formula; case; functional; remark; result
2,2,6,6-tetramethyl-3,5-heptanedione (enol) adsorbed on β-Si3N4(0001) with 6.0 F and 6.0 NH per nm²; coverage 0.67 per nm², intact; rev-vdW-DF2//r²SCAN+rVV10; not checked against measurements; electronic adsorption energy ΔE_ads, exothermic negative -0.63 eV
H2O on As-dimer-terminated GaAs(100)-(2×2) with an H coverage of one per dimer; molecular adsorption, coverage 0.78 nm⁻²; HSE06-D3//r²SCAN+rVV10; not checked against measurements; electronic adsorption energy ΔE_ads, exothermic negative -0.33 eV
SiCl3OC(CH3)(CHC(CH3)(O))(a) fragmentation to acac(a) + SiCl3(a) on (011)-oriented IrSi with a terminating layer of Si (axes chosen so that b < a < c); acac: acetylacetonate; rev-vdW-DF2; -; "O-Si bond length in the transition state (breaking bond) 1.78 Å; magnitude of the imaginary vibrational wavenumber at the saddle point, slab kept rigid 109 cm^-1; q_ads(TS), net Bader charge -0.84 e; ΔE_ZPE‡ for the forward reaction -0.09 eV"
methyl-terminated amorphous SiO2 with residual OH (2.8 Si-CH3 and 1.4 OH per nm²), a model of SiOCH; "reaction O-H* + Ru(EtCp)2 → O-Ru(EtCp)* + EtCpH (Ru(EtCp)2 = bis(ethylcyclopentadienyl)ruthenium) at a full inhibitor layer of acetic acid (bound by AcOH + OH* → C2H3O2* + H2O; 0.7 per nm²), 10 Pa gas pressure, 1.45 nm² cell"; transition-state theory on r²SCAN+rVV10; "not checked against measurements; one patch of a glass that a learned potential made; the slab may have a lower form; with estimated vibrations"; "Arrhenius activation energy for reaction from the adsorbed state (250 °C) 2.28 eV; log10 of the attempt frequency for reaction from the adsorbed state in s⁻¹ at 250 °C 13.2; log10(k/s⁻¹) from the adsorbed state at 250 °C -8.7; log10 of the back-reaction rate constant in s⁻¹ at 250 °C 7.6; Arrhenius activation energy for product desorption into the gas phase at 250 °C 1.43 eV; log₁₀ of the Arrhenius prefactor for desorption of the gaseous reaction product, in s⁻¹, at 250 °C 19.2"
acid dissociation [Ni(C2H7NO)(H2O)4]²⁺ ⇌ [Ni(C2H6NO)(H2O)4]⁺ + H⁺ in water; ligand, in any protonation state: ethanolamine; ωB97M-V/SMD//B3LYP-D4 with 12 explicit outer waters; "this method missed its lab check; the method's mean absolute error on like measurements is 1.6 log units; a structure keeps a stray imaginary mode"; "−log Ka at 25 °C 8.0; ΔrG⦵(25 °C) 45.5 kJ/mol"
aqueous-phase displacement of H2O from the [VO(H2O)5]²⁺ ion by Cl⁻ to form [VOCl(H2O)4]⁺; -; ωB97M-V/SMD//B3LYP-D4 with 12 explicit outer waters; "this method missed its lab check; the method's mean absolute error on like measurements is 1.8 log units; a structure keeps a stray imaginary mode"; "common logarithm of the equilibrium binding constant at 25 °C -1.1; ΔrG⦵(25 °C) 6.0 kJ/mol"
monoclinic hafnia; P_Hf, μ_tot(q = +1) = 0 μB, μ_tot(q = 0) = 1 μB, q = +1 in a metastable atomic configuration; r2SCAN; "one charge is never the lowest (negative U); such energies were too low in their lab check"; optical ionization energy (vertical) for electron detrapping from charge 0 4.53 eV
H interstitial in amorphous In-Zn-O (In:Zn = 1:1); S7 (162-atom structural model); HISS + transition-state theory with r²SCAN prefactors; "a learned potential made the glass; the activation energy is too high, to judge by measurements"; "log10 of the defect diffusivity in cm²/s, charge +1, 100 °C -17.2; log10 of the defect diffusivity in cm²/s, charge +1, 200 °C -13.9; log10 of the defect diffusivity in cm²/s, charge +1, 300 °C -11.8; log10 of the defect diffusivity in cm²/s, charge +1, 400 °C -10.3"